r2SCAN+U predicts that Ge2VO6 in Cmmm has an E_f of -2.10 eV/atom.

HSE gives RbNa2Al4Ti6N13 in P-3m1 a theoretical VBM–CBM gap of 1.01 eV.